When solid Sn(C7H15N2O)2 (C7H15N2O has SMILES CN(C)C([O-])=NC(C)(C)C) (molecular crystal, space group P-1, 2 formula units per primitive cell) is calculated with rev-vdW-DF2, the mean Sn-O bond length is 2.228 Å, the mean Sn-N bond length is 2.357 Å, the closest intermolecular C···H contact is 2.72 Å, the nearest H–H distance between neighbouring molecules is 2.17 Å, the closest intermolecular O···H contact is 2.51 Å and the closest intermolecular Sn···C contact is 4.30 Å.
We ran harmonic transition-state theory on RPBE//rev-vdW-DF2 on PFO* → PO* + F* on Rh(211) and found that its log10(k1/s⁻¹), forward step, T = 200 °C is 6.2, its log10(k1/s⁻¹), forward step, T = 300 °C is 7.3, its log10(k1/s⁻¹), forward step, T = 400 °C is 8.2 and its common logarithm of the rate constant of the back reaction in s⁻¹ per site, at 300 °C and unit coverages is 3.7.
We ran CCSD(T)//ωB97X-D3(BJ) on the gas-phase dissociative ionization e⁻ + Si(vinyl) → Si⁺ + C2H3 + 2 e⁻ (remark: not checked against measurements) and found that its reaction threshold energy from thermochemistry at 0 K is 11.52 eV.
When a freestanding (001)-oriented tetragonal HfO2 (P42/nmc) thin film with a thickness of 6 cation layers (Miller indices referred to a 3.6 × 3.6 × 5.2 Å cell, 2 NH3 adsorbed per 25 Å² surface cell on each side) is calculated with r2SCAN+rVV10 (remark: not checked against measurements; it may have no barrier to the lower form; sensitive to the arrangement of H; only metastable; the k-mesh can miss a band edge), the χ (bulk CBM, two-surface average) is -0.54 eV.
When gaseous SiH3(CF3) (name: (trifluoromethyl)silane) is calculated with ωB97M-V//ωB97X-D3(BJ) (remark: the ion is at best metastable), the √⟨r²⟩ of the excess-electron orbital at the anion's equilibrium structure is 2.0 Å.
We ran transition-state theory on r2SCAN+rVV10 on the reaction Si-N + H2 → Si-H + H-N of one molecule with one Si-N bond in amorphous Si3N4 (at one 1.74 Å bond picked as typical, with the attacked Si bonded to 4 N, and the leaving N to 3 Si at angles of 109° and 130° to the bond) (remark: not checked against measurements; a learned potential made the glass; may be several orders of magnitude too high; the attacked bond doesn't fully break; no tunnelling or back reaction) and found that its decadic logarithm of the rate coefficient in s⁻¹ for a molecule in the site neighbouring the bond at 25 °C is -12.0 and its lg r at 25 °C (reaction frequency r per bond in s⁻¹, gas uptake equilibrated at 1 bar) is -31.5.
We ran RPBE on NbS [P-6m2] and found that its lattice parameter a is 3.3227 Å and its lattice parameter c is 3.3355 Å. When NbS (P-6m2) is measured, a = 3.32, c = 3.23 Å (WC type, S-poor, in equilibrium with Nb, X-ray powder diffraction).
We ran PBE0-D3(BJ)//ωB97X-D3(BJ) on the gas-phase dissociative ionization e⁻ + PhSH → C6H5S⁺ (SMILES [S]c1ccccc1) + H + 2 e⁻ (parent molecule: benzenethiol) (remark: not checked against measurements; a ground state's spin is unsure) and found that its reaction threshold energy from thermochemistry at 0 K is 11.67 eV.